{"compound": "YB", "space_group": "Cmcm", "method": "DFT (r2SCAN)", "calculated energy band gap [eV]": 0.00}
{"compound": "ZnRhSi2", "space_group": "No. 59", "method": "PET-OMat-S (machine-learned potential)", "remark": "without LO-TO splitting", "top zone-centre optical mode [1/cm]": 428}
{"compound": "NaIn3As2Se2", "space_group": "No. 115", "method": "DFT (PBEsol)", "heat of formation [eV/atom]": -0.47}
{"compound": "NpCl4", "space_group": "I41/amd", "method": "PBEsol+U", "maximum site-projected spin moment [Bohr magnetons]": 3.172}
{"compound": "C3H20N4S10", "space_group": "No. 42", "method": "DD-r2SCANH", "calculated direct band gap [eV]": 3.632}
{"compound": "HfMo2Si3C6", "space_group": "No. 156", "method": "DFT-LDA", "average DOS within approximately ±0.4 eV of the Fermi level [states/eV per atom]": 0.314}
{"compound": "KPtO6I", "space_group": "No. 149", "method": "DFT (r2SCAN)", "volume [A^3/atom]": 15.5}
{"compound": "Co4As4Te3Se", "space_group": "No. 146", "method": "MACE-MPA-0 (machine-learned potential)", "remark": "without LO-TO splitting", "top zone-centre optical mode [1/cm]": 246}
{"compound": "H3Se2", "space_group": "No. 1", "system": "4 GPa", "method": "r2SCAN+D3(BJ)", "conduction-band effective mass [m_e]": 0.30}
{"compound": "Al2W2O7", "space_group": "No. 12", "method": "DFT (r2SCAN)", "volume [A^3/atom]": 11.1}
{"compound": "Pd3Al", "space_group": "I4/mmm", "method": "BLYP", "remark": "doubtful: it includes the strain energy of another functional's geometry", "relative total energy (Pm-3m phase taken as zero) [meV per atom]": -13.82}
{"compound": "CH3F2NOS", "space_group": "P-1", "system": "+2% biaxial strain in the (100) plane, other dimensions held", "method": "HSE06+D3", "calculated energy band gap [eV]": 6.94}
{"compound": "LaAgGa", "space_group": "No. 194", "method": "r2SCAN+D3(BJ)", "heat of formation [eV/atom]": -0.50}
{"compound": "hexagonal InGaO3", "system": "shear strain of +2.25% between the [1-100] and [0001] directions", "method": "hybrid DFT (HSE06)", "nearest-neighbor distance averaged over all atoms [Å]": 1.987, "shortest O nearest-neighbour distance [Å]": 1.917, "maximum first-shell O–neighbour separation r_max [Å]": 2.201}
{"compound": "LaCuAl4Ge2", "space_group": "No. 166", "method": "PET-OMat-S (machine-learned potential)", "volume [A^3/atom]": 20.1}
{"compound": "W2MnPtNi2", "space_group": "P4mm", "method": "PET-OMat-S (machine-learned potential)", "volume [A^3/atom]": 13.3}
{"compound": "Fe3Ni7", "space_group": "No. 12", "method": "DFT (PBEsol)", "frequency of the lowest Γ-point optical mode (negative values denote imaginary frequencies) [1/cm]": 133.6}
{"compound": "Fe2Pt3Ni2", "space_group": "No. 12", "method": "DFT (PBEsol)", "heat of formation [eV/atom]": -0.11}
{"compound": "AlGaP2Te4Se4", "space_group": "No. 1", "method": "DFT (PBEsol)", "volume [A^3/atom]": 28.2}
{"compound": "Mo3Ru3Ga2", "space_group": "No. 160", "method": "optB88-vdW", "remark": "doubtful: the average over energy may be far from the value at the Fermi level itself, and can even change the other way", "average DOS within approximately ±0.2 eV of the Fermi level [states/eV per atom]": 0.476}
{"compound": "C4Te6", "space_group": "No. 14", "method": "PBEsol+D3(BJ)", "remark": "doubtful", "directional harmonic mean hole mass ⟨1/m_h*⟩⁻¹ [m_e]": 1.139}
{"compound": "Pt5NiAs", "space_group": "No. 123", "method": "BEEF-vdW", "heat of formation [eV/atom]": -0.09}
{"compound": "MgLa2Zn3", "space_group": "No. 123", "method": "hybrid DFT (HSE06)", "calculated energy band gap [eV]": 0.00}
{"compound": "Al5InNP3As2", "space_group": "No. 6", "method": "DFT (PBEsol)", "heat of formation [eV/atom]": -0.41}